{"formula": "GeO2 on (001) germanium", "case": "Ge atom (bonded to 1 H at 1.53 Å and 3 Ge at 2.40 to 2.46 Å; 0.9 Å into the Ge from the interface) in a stack", "xc": "r2SCAN ΔSCF on HSE06 geometries", "remark": "atoms' shifts narrowly missed their lab check; one small model of the interface", "Ge 2p binding energy shift relative to the average inside the Ge layer [eV]": -0.12}
{"formula": "heteroepitaxial Si0.5Ge0.5 on Si(001) constrained to the substrate's in-plane lattice constant", "case": "Ge atom (bonded to 3 Si at 2.37 to 2.41 Å and 1 Ge at 2.44 Å; 3.8 Å from the defect's centre; 4.9 Å into the Si0.5Ge0.5 from the interface) at a Ge vacancy (charge -1; spin moment 1 μB; 2.1 Å into the Si0.5Ge0.5 from the interface) in a stack", "xc": "r2SCAN ΔSCF on HSE06 geometries", "remark": "atoms' shifts narrowly missed their lab check; one small model of the interface; the mean of any spin-split line", "EB(Ge 2p) − ⟨EB⟩(Ge 2p inside defect-free Si0.5Ge0.5) [eV]": -0.33}
{"formula": "diamond-cubic Ge", "sg": "Fd-3m", "case": "Bi on Ge's site next to Sn on Ge's site, at the measured lattice, charge +1, atom: Ge with 3 Ge at 2.43 to 2.44 Å and 1 Bi at 2.67 Å, 2.7 Å from the defect", "xc": "PBEsol ΔSCF on r2SCAN geometries", "remark": "such values missed their lab check; one k-point can split like atoms by about 0.3 eV", "Ge 2p XPS chemical shift relative to the defect-free host [eV]": 0.32}
{"formula": "SiO2 on Si0.75Ge0.25(001) biaxially strained to the Si lattice constant", "case": "Ge atom (bonded to 3 Si at 2.34 to 2.38 Å and 1 Ge at 2.42 Å; 2.4 Å from the defect's centre; 4.8 Å into the Si0.75Ge0.25 from the interface) at a Si vacancy (charge -1; spin moment 1 μB; 3.4 Å into the Si0.75Ge0.25 from the interface) in a stack", "xc": "PBEsol ΔSCF on HSE06 geometries", "remark": "atoms' shifts narrowly missed their lab check; one small model of the interface; the alloy is an ordered stand-in; the mean of any spin-split line; atoms move off their sites; a bond of the stack has broken; the defect has rebonded away from its first site", "EB(Ge 2p) − ⟨EB⟩(Ge 2p inside defect-free Si0.75Ge0.25) [eV]": -0.43}